Computed values

crystal, symmetry, theory, remark, result
La2RhPt3Al4, P-4m2, r²SCAN, -, elastic constant (C11) 164 GPa; elastic constant (C12) 111 GPa; elastic constant (C13) 107 GPa; elastic constant (C33) 164 GPa; elastic constant (C44) 47.6 GPa; elastic constant (C66) 27.3 GPa
AuBS2, C2/c, r2SCAN+rVV10, -, elastic constant (C44) 2.1 GPa; elastic constant (C55) 45.4 GPa; elastic constant (C66) 4.2 GPa; elastic constant (C15) 34.0 GPa; elastic constant (C25) -2.0 GPa; elastic constant (C35) -18.3 GPa
intermetallic Ir6CuGa5, Cmmm, r²SCAN, -, elastic constant (C44) 105 GPa; elastic constant (C55) 109 GPa; elastic constant (C66) 82.3 GPa
strontium tin selenide SrSn4Se8, R-3m, r2SCAN+rVV10, -, elastic constant (C11) 67.4 GPa; elastic constant (C12) 29.0 GPa; elastic constant (C13) 10.4 GPa; elastic constant (C33) 32.7 GPa; elastic constant (C44) 13.6 GPa; elastic constant (C14) -4.9 GPa
molybdenum phosphide MoP, P-6m2, r²SCAN, -, elastic constant (C11) 367 GPa; elastic constant (C12) 125 GPa; elastic constant (C13) 152 GPa; elastic constant (C33) 515 GPa; elastic constant (C44) 175 GPa
lanthanum yttrium nitride La4YN5, I4, r²SCAN, -, elastic constant (C11) 228 GPa; elastic constant (C12) 78.5 GPa; elastic constant (C13) 104 GPa; elastic constant (C33) 126 GPa; elastic constant (C44) 67.9 GPa; elastic constant (C66) 67.2 GPa
TaIr2Ge2, Pnnm, r²SCAN, -, elastic constant (C44) 130 GPa; elastic constant (C55) 93.4 GPa; elastic constant (C66) 122 GPa
intermetallic Ti2V2Mo3, R-3m, r²SCAN, -, elastic constant (C11) 268 GPa; elastic constant (C12) 141 GPa; elastic constant (C13) 141 GPa; elastic constant (C33) 222 GPa; elastic constant (C44) 80.5 GPa; elastic constant (C14) -12.8 GPa
Ti3Te2Se2, C2/m, r²SCAN, -, elastic constant (C46) 1.7 GPa
Ca(VO)2(PO4)2, Fdd2, r2SCAN+U, -, elastic constant (C11) 163 GPa; elastic constant (C12) 68.8 GPa; elastic constant (C13) 98.3 GPa; elastic constant (C22) 222 GPa; elastic constant (C23) 80.4 GPa; elastic constant (C33) 259 GPa
intermetallic Pt2AuZn6, C2/m, r²SCAN, -, elastic constant (C11) 194 GPa; elastic constant (C12) 134 GPa; elastic constant (C13) 108 GPa; elastic constant (C22) 180 GPa; elastic constant (C23) 127 GPa; elastic constant (C33) 184 GPa
intermetallic LaRuRhGa2, I-4m2, r²SCAN, -, elastic constant (C11) 181 GPa; elastic constant (C12) 101 GPa; elastic constant (C13) 78.4 GPa; elastic constant (C33) 159 GPa; elastic constant (C44) 27.4 GPa; elastic constant (C66) 68.7 GPa
pyrite IrO2, -, r²SCAN, -, elastic constant (C11) 500 GPa; elastic constant (C12) 233 GPa; elastic constant (C44) 178 GPa
iron aluminum germanide FeAlGe, I4mm, r²SCAN, -, elastic constant (C11) 190 GPa; elastic constant (C12) 107 GPa; elastic constant (C13) 93.6 GPa; elastic constant (C33) 239 GPa; elastic constant (C44) 126 GPa; elastic constant (C66) 98.5 GPa
Ca4LaO(BO3)3, Cm, r²SCAN, -, elastic constant (C11) 159 GPa; elastic constant (C12) 68.9 GPa; elastic constant (C13) 83.9 GPa; elastic constant (C22) 165 GPa; elastic constant (C23) 67.1 GPa; elastic constant (C33) 160 GPa
LaPt, Cmcm, r²SCAN, -, elastic constant (C44) 32.5 GPa; elastic constant (C55) 28.6 GPa; elastic constant (C66) 14.7 GPa
yttrium bismuth oxide YBiO3, Pnma, r²SCAN, -, elastic constant (C11) 213 GPa; elastic constant (C12) 75.1 GPa; elastic constant (C13) 83.7 GPa; elastic constant (C22) 179 GPa; elastic constant (C23) 96.0 GPa; elastic constant (C33) 206 GPa
Y2Cu(SO4)2(TeO3)2, P-1, r²SCAN, -, elastic constant (C45) 6.4 GPa; elastic constant (C46) -3.5 GPa; elastic constant (C56) 2.1 GPa
zirconium rhodium germanide Zr2RhGe2, C2/m, r²SCAN, -, elastic constant (C44) 90.9 GPa; elastic constant (C55) 79.5 GPa; elastic constant (C66) 83.8 GPa; elastic constant (C15) 5.0 GPa; elastic constant (C25) 9.3 GPa; elastic constant (C35) 4.6 GPa
intermetallic La8PtZn2, C2/m, r²SCAN, -, elastic constant (C44) 16.4 GPa; elastic constant (C55) 8.3 GPa; elastic constant (C66) 21.3 GPa; elastic constant (C15) 2.4 GPa; elastic constant (C25) -4.4 GPa; elastic constant (C35) 0.0 GPa
scandium niobium germanide Sc2Nb3Ge3, Amm2, r²SCAN, -, elastic constant (C11) 292 GPa; elastic constant (C12) 51.9 GPa; elastic constant (C13) 60.6 GPa; elastic constant (C22) 261 GPa; elastic constant (C23) 102 GPa; elastic constant (C33) 279 GPa
ZnGaON, Pca2_1, r²SCAN, -, elastic constant (C44) 59.0 GPa; elastic constant (C55) 68.6 GPa; elastic constant (C66) 65.6 GPa
intermetallic MoRhIr6, P-6m2, r²SCAN, -, elastic constant (C11) 612 GPa; elastic constant (C12) 214 GPa; elastic constant (C13) 228 GPa; elastic constant (C33) 652 GPa; elastic constant (C44) 118 GPa
BaCaPd2As2, P-3m1, r²SCAN, -, elastic constant (C11) 139 GPa; elastic constant (C12) 81.1 GPa; elastic constant (C13) 38.1 GPa; elastic constant (C33) 83.6 GPa; elastic constant (C44) 27.9 GPa; elastic constant (C14) 5.9 GPa
Li6B4O9, P21/c, r²SCAN, -, elastic constant (C44) 55.2 GPa; elastic constant (C55) 9.6 GPa; elastic constant (C66) 14.4 GPa; elastic constant (C15) 7.9 GPa; elastic constant (C25) 13.4 GPa; elastic constant (C35) 13.2 GPa
cobalt iridium oxide CoIrO4, Cmmm, r2SCAN+U, -, elastic constant (C44) 83.8 GPa; elastic constant (C55) 101 GPa; elastic constant (C66) 28.5 GPa
Fe(NH3)2PO4, P2_1/c, r2SCAN+U, -, elastic constant (C44) 37.2 GPa; elastic constant (C55) 22.4 GPa; elastic constant (C66) 20.9 GPa; elastic constant (C15) 3.8 GPa; elastic constant (C25) 1.4 GPa; elastic constant (C35) -2.7 GPa
CuSeO3, P2_1/c, r²SCAN, -, elastic constant (C11) 88.0 GPa; elastic constant (C12) 28.5 GPa; elastic constant (C13) 30.7 GPa; elastic constant (C22) 61.8 GPa; elastic constant (C23) 31.9 GPa; elastic constant (C33) 96.6 GPa
Bi2Te3, Fmm2, r2SCAN+rVV10, elastically unstable, elastic constant (C44) -7.3 GPa; elastic constant (C55) 18.4 GPa; elastic constant (C66) 23.4 GPa
yttrium scandium antimonide YSc5Sb6, C2/m, r2SCAN+rVV10, -, elastic constant (C11) 123 GPa; elastic constant (C12) 38.0 GPa; elastic constant (C13) 51.6 GPa; elastic constant (C22) 123 GPa; elastic constant (C23) 51.9 GPa; elastic constant (C33) 109 GPa
indium gallium antimonide InGa2Sb3, Cc, r2SCAN+rVV10, -, elastic constant (C46) -8.3 GPa
yttrium selenide Y2Se3, C2/m, r2SCAN+rVV10, -, elastic constant (C44) 32.7 GPa; elastic constant (C55) 33.0 GPa; elastic constant (C66) 30.6 GPa; elastic constant (C15) -7.2 GPa; elastic constant (C25) 7.1 GPa; elastic constant (C35) 0.3 GPa